First-principles data

According to r2SCAN meta-GGA, an extra Co atom in amorphous MgSiO3 (charge 0, mean over cells) (remark: a learned potential made the glass) has a Bader charge of Co (at the start of migration) of 0.21 e, a net spin moment (at the start of migration) of 1 μB, a distance from Co to its nearest atom (at the start of migration) of 1.89 Å and a strain energy of the glass (at the start of migration) of 2.90 eV.
According to r2SCAN on r2SCAN+rVV10 geometries, a surface Co atom (bonded to 7 Si, and to I of the adsorbate; 0.6 Å below the adsorbate-free surface's top heavy atom) beside reacted TiI4 (split into I3Ti (on Co and Si) and I (on Co and Si)) on bare CoSi2(111), ending in a Si-Co-Si trilayer (coverage 0.91 per nm²) (remark: other products may be lower) has a Bader charge of Co (ground state) of -1.02 e and a Bader charge of Co (with the core hole, counting its charge) of -0.71 e.